| Compound | Symmetry | System | Functional | Net spin on all the C atoms [electrons] | Net spin on all the Mg atoms [electrons] | Net spin on all the Si atoms [electrons] |
|---|---|---|---|---|---|---|
| 4H-SiC | P63mc | Mg atom occupying a Si lattice site, 4H polytype, charge -1, spin 1/2, on the quasi-cubic site of Si, about Cs symmetry | r2SCAN on HSE06 geometries | 0.93 | 0.05 | 0.02 |